First-principles data

Q: What does RPBE on rescaled r2SCAN geometries give for a self-supporting film (orientation (0001), thickness 2 nm) of Cu2Al3 [P-3m1, trigonal] ([1-100] transport at 300 K, 20 atomic layers, two Al-terminated surfaces with an as-cut outer Al–Cu interlayer distance of 0.95 Å) (remark: not checked against measurements; run without spin, though it may be magnetic)?
A: The width-normalized ballistic conductance is 16.2 G₀/nm, the G_ballistic/A is 0.618 ×10¹⁵ S/m², the ballistic conductance per unit area relative to bulk is 0.999 and the relative conductivity σ/σ_bulk (constant-τ approximation, same τ for both) is 0.871.

Q: What does DFT (r2SCAN) give for a free-standing 3.16 nm thick (010) film of HfSi2 [Cmcm] (21 atomic layers, both faces Si-terminated and cut 2.10 Å above the next Hf layer, 300 K, current along [100]) (remark: not checked against measurements)?
A: The width-normalized ballistic conductance is 14.6 G₀/nm, the G_ballistic/A is 0.359 ×10¹⁵ S/m², the ballistic conductance per unit area relative to bulk is 0.982 and the relative conductivity σ/σ_bulk (constant-τ approximation, same τ for both) is 0.852.

Task: estimate the DFT (r2SCAN) result for a self-supporting film (orientation (101), thickness 2.88 nm) of Al3Ti [I4/mmm, tetragonal] (D022, 33 layers thick, both faces Al-terminated, termination plane 0.87 Å over the next Al layer, T = 300 K, conduction along [010]) (remark: not checked against measurements).
Answer: conductance per unit width in the ballistic limit (Fermi energy shifted by -0.2 eV) 19.7 G₀/nm, conductance per unit width in the ballistic limit (Fermi energy shifted by -0.1 eV) 18.3 G₀/nm, conductance per unit width in the ballistic limit (Fermi energy shifted by +0.1 eV) 15.0 G₀/nm and conductance per unit width in the ballistic limit (Fermi energy shifted by +0.2 eV) 13.0 G₀/nm

Q: What does DFT (r2SCAN) give for a self-supporting film (orientation (0001), thickness 2.08 nm) of Pt2Al3 [P-3m1, trigonal] ([11-20] transport at 300 K, 20 atomic layers, two Al-terminated surfaces with an as-cut outer Al–Pt interlayer distance of 0.97 Å) (remark: not checked against measurements)?
A: The conductance per unit width in the ballistic limit (Fermi energy shifted by -0.2 eV) is 13.7 G₀/nm, the conductance per unit width in the ballistic limit (Fermi energy shifted by -0.1 eV) is 13.2 G₀/nm, the conductance per unit width in the ballistic limit (Fermi energy shifted by +0.1 eV) is 12.0 G₀/nm and the conductance per unit width in the ballistic limit (Fermi energy shifted by +0.2 eV) is 11.2 G₀/nm.

Q: What does DFT (r2SCAN) give for a self-supporting film (orientation (112), thickness 1.09 nm) of NbP [I4_1md, tetragonal] (asymmetric slab of 10 atomic layers, ordered Cl adlayer of 3.4 atoms/nm² on the Nb-terminated top surface, T = 300 K, transport along [1-10]) (remark: not checked against measurements; magnetic here, unlike the bulk, perhaps spuriously; functionals differ widely on its moments)?
A: The conductance per unit width in the ballistic limit (Fermi energy shifted by -0.2 eV) is 1.50 G₀/nm, the conductance per unit width in the ballistic limit (Fermi energy shifted by -0.1 eV) is 1.95 G₀/nm, the conductance per unit width in the ballistic limit (Fermi energy shifted by +0.1 eV) is 2.55 G₀/nm and the conductance per unit width in the ballistic limit (Fermi energy shifted by +0.2 eV) is 3.15 G₀/nm.

Q: What does PBEsol on rescaled r2SCAN geometries give for a self-supporting film (orientation (010), thickness 1.38 nm) of PdSi [Pnma, orthorhombic] (conduction along [100] at 300 K, 8 atomic planes thick) (remark: not checked against measurements)?
A: The width-normalized ballistic conductance is 8.87 G₀/nm, the G_ballistic/A is 0.501 ×10¹⁵ S/m², the ballistic conductance per unit area relative to bulk is 0.828 and the relative conductivity σ/σ_bulk (constant-τ approximation, same τ for both) is 0.518.

Q: What does DFT (r2SCAN) give for a self-supporting film (orientation (010), thickness 3.96 nm) of ZrSi2 [Cmcm, orthorhombic] ([100] transport at 300 K, 26 atomic layers, two Si-terminated surfaces with an as-cut outer Si–Zr interlayer distance of 2.14 Å) (remark: not checked against measurements)?
A: The conductance per unit width in the ballistic limit (Fermi energy shifted by -0.2 eV) is 16.9 G₀/nm, the conductance per unit width in the ballistic limit (Fermi energy shifted by -0.1 eV) is 16.4 G₀/nm, the conductance per unit width in the ballistic limit (Fermi energy shifted by +0.1 eV) is 18.1 G₀/nm and the conductance per unit width in the ballistic limit (Fermi energy shifted by +0.2 eV) is 20.1 G₀/nm.

Q: What does DFT (r2SCAN) give for a free-standing 2.12 nm thick (001) film of Os2Al3 [I4/mmm] (15 atomic layers, both faces Al-terminated and cut 1.26 Å above the next Os layer, 300 K, current along [010]) (remark: not checked against measurements)?
A: The conductance per unit width in the ballistic limit (Fermi energy shifted by -0.2 eV) is 18.3 G₀/nm, the conductance per unit width in the ballistic limit (Fermi energy shifted by -0.1 eV) is 15.8 G₀/nm, the conductance per unit width in the ballistic limit (Fermi energy shifted by +0.1 eV) is 12.8 G₀/nm and the conductance per unit width in the ballistic limit (Fermi energy shifted by +0.2 eV) is 11.9 G₀/nm.

Task: estimate the PBEsol on rescaled r2SCAN geometries result for a self-supporting film (orientation (100), thickness 3.15 nm) of PtAl2 [Fm-3m, cubic] (conduction along [011] at 300 K, 21 layers of atoms, each face ending in aluminum) (remark: not checked against measurements).
Answer: width-normalized ballistic conductance 30.6 G₀/nm, G_ballistic/A 0.754 ×10¹⁵ S/m², ballistic conductance per unit area relative to bulk 0.848 and relative conductivity σ/σ_bulk (constant-τ approximation, same τ for both) 0.758

Task: estimate the RPBE on rescaled r2SCAN geometries result for a self-supporting film (orientation (10-10), thickness 1.12 nm) of MoP [P-6m2, hexagonal] (asymmetric slab of 8 atomic layers, ordered O adlayer of 9.7 atoms/nm² on the P-terminated top surface, T = 300 K, transport along [1-210]) (remark: not checked against measurements).
Answer: conductance per unit width in the ballistic limit (Fermi energy shifted by -0.2 eV) 6.85 G₀/nm, conductance per unit width in the ballistic limit (Fermi energy shifted by -0.1 eV) 7.04 G₀/nm, conductance per unit width in the ballistic limit (Fermi energy shifted by +0.1 eV) 7.27 G₀/nm and conductance per unit width in the ballistic limit (Fermi energy shifted by +0.2 eV) 7.19 G₀/nm

Task: estimate the PBEsol + non-self-consistent spin-orbit coupling on rescaled r2SCAN geometries result for a free-standing 1.3 nm thick (0001) film of TaN [P-6m2] (9 atomic layers, both faces Ta-terminated, with 6.7 F atoms/nm² adsorbed in an ordered layer on the top face, 300 K, current along [11-20]) (remark: not checked against measurements; a slightly lower magnetic state may exist).
Answer: width-normalized ballistic conductance 4.62 G₀/nm, G_ballistic/A 0.277 ×10¹⁵ S/m², ballistic conductance per unit area relative to bulk 14.6 and relative conductivity σ/σ_bulk (constant-τ approximation, same τ for both) 13.5

Q: What does DFT (PBEsol) give for a self-supporting film (orientation (111), thickness 1.13 nm) of Pt [Fm-3m, cubic] (5 atomic layers thick, top surface covered by an ordered hydrogen overlayer at 7.5 atoms nm⁻², T = 300 K, current ∥ [10-1]) (remark: not checked against measurements)?
A: The width-normalized ballistic conductance is 25.0 G₀/nm, the G_ballistic/A is 1.71 ×10¹⁵ S/m², the ballistic conductance per unit area relative to bulk is 0.802, the relative conductivity σ/σ_bulk (constant-τ approximation, same τ for both) is 0.517 and the ballistic conductance normalised by that of the bare film for the same transport direction is 0.869.